DFT results

DFT-PBEsol predicts that Cr3FeCo4 [P2_1/m, #11] has a volume of 10.2 Å³/atom. DFT-PBEsol predicts that Ti10Si6C [P-31m] has a volume of 14.2 Å³/atom. DFT-PBEsol predicts that PbSrSTe [R3m, #160] has a bulk modulus of 46 GPa. DFT-PBEsol predicts that ScIn3AlN5 [Imm2, #44] (remark: doubtful) has a mean electronic relative permittivity of 7.759 and a long-wavelength refractive index (mean over directions) of 2.785. DFT-PBEsol predicts that NaPrRuH6 [F-43m, #216] has a volume of 9.9 Å³/atom. DFT-PBEsol predicts that GaAlAs2 [Pmc2_1, #26] (remark: doubtful) has a mean electron mass of 0.09 m_e. rVV10 predicts that FeC6Ge2N6 [P-3, #147] (remark: doubtful: the cell's symmetry or starting geometry may have kept it from a lower structure) has a theoretical band gap of 3.52 eV. hybrid DFT (HSE06) predicts that Rb2LaInTe4 [P2/m, #10] has a theoretical smallest direct gap of 0.698 eV and a hole mass (harmonic mean over directions) of 0.406 m_e. SOGGA predicts that CdS [R3m, #160] has a bulk modulus of 63 GPa. Experiment gives CdS (P63mc) a bulk modulus of 59 GPa. HSE06+D3(BJ) gives C6H4ClN3 [P-1, #2] (at p = 1.5 GPa) a mean electron mass of 2.99 m_e. WC predicts that BeMnS2 [I-42d] (at 3 GPa) has a theoretical band gap of 1.54 eV. DFT-PBEsol gives Pb6S5Se [C2/m, #12] (remark: doubtful) a mean electron mass of 0.14 m_e.